NbP2 (C2/m), +2.4% uniaxial strain along [010]
functional: PBEsol+DMFT
largest screened d-shell local moment in the paramagnetic phase: 0.000 Bohr magnetons
maximum equal-time d-shell moment: 1.697 Bohr magnetons
quasi-particle mass in units of the bare band mass: 1.043